We ran r²SCAN on Pd12InSb3 [P4/mmm] and found that its average Bader charge of Pd is -0.23 e, its average Bader charge of In is 0.81 e and its average Bader charge of Sb is 0.64 e. When CaAu3Ge [P4/nmm] is calculated with r²SCAN, the average Bader charge of Ca is 1.51 e, the average Bader charge of Au is -0.56 e and the average Bader charge of Ge is 0.18 e. We ran r²SCAN on ScHf2Pt2 [P4/mbm] and found that its average Bader charge of Sc is 1.31 e, its average Bader charge of Hf is 1.60 e and its average Bader charge of Pt is -2.26 e. We ran r2SCAN+rVV10 on MgHgBr4 [R-3m] and found that its average Bader charge of Mg is 1.71 e, its average Bader charge of Hg is 0.76 e and its average Bader charge of Br is -0.62 e. We ran r²SCAN on Ba2Zn4GaSn3 [P-4m2] and found that its average Bader charge of Ba is 1.24 e, its average Bader charge of Zn is -0.11 e, its average Bader charge of Ga is -0.30 e and its average Bader charge of Sn is -0.57 e. When Cs3Ag2MnCl8 [P-3m1] is calculated with r2SCAN+U+rVV10, the average Bader charge of Cs is 0.88 e, the average Bader charge of Ag is 0.64 e, the average Bader charge of Mn is 1.53 e and the average Bader charge of Cl is -0.68 e. We ran r²SCAN on MgScZrS4 [Imma] and found that its average Bader charge of Mg is 1.68 e, its average Bader charge of Sc is 1.85 e, its average Bader charge of Zr is 2.05 e and its average Bader charge of S is -1.39 e. When Ba2CeNbO6 [C2/m] is calculated with r2SCAN+U, the average Bader charge of Ba is 1.58 e, the average Bader charge of Ce is 2.08 e, the average Bader charge of Nb is 2.87 e and the average Bader charge of O is -1.35 e. When ZrCu3Al2 [P6/mmm] is calculated with r²SCAN, the average Bader charge of Zr is 1.42 e, the average Bader charge of Cu is -1.33 e and the average Bader charge of Al is 1.28 e. We ran r²SCAN on Au13Ga5 [Pm] and found that its average Bader charge of Au is -0.26 e and its average Bader charge of Ga is 0.67 e. When YCo5P2 [Immm] is calculated with r²SCAN, the average Bader charge of Y is 1.72 e, the average Bader charge of Co is -0.05 e and the average Bader charge of P is -0.74 e. We ran r²SCAN on Sc6CO3N2 [C2/m] and found that its average Bader charge of Sc is 1.78 e, its average Bader charge of C is -2.21 e, its average Bader charge of O is -1.52 e and its average Bader charge of N is -1.95 e. We ran r²SCAN on Mg3RhIr2Sn3 [P-62m] and found that its average Bader charge of Mg is 1.61 e, its average Bader charge of Rh is -1.34 e, its average Bader charge of Ir is -1.93 e and its average Bader charge of Sn is 0.12 e. When RuZn8 [I4/mmm] is calculated with r²SCAN, the average Bader charge of Ru is -0.58 e and the average Bader charge of Zn is 0.07 e. We ran r2SCAN+U+rVV10 on CeAg2CuCl8 [P-1] and found that its average Bader charge of Ag is 0.70 e, its average Bader charge of Ce is 2.19 e, its average Bader charge of Cu is 0.98 e and its average Bader charge of Cl is -0.57 e. We ran r²SCAN on 2H-CuGaO2 [P6_3/mmc] and found that its average Bader charge of Cu is 0.58 e, its average Bader charge of Ga is 1.99 e and its average Bader charge of O is -1.29 e.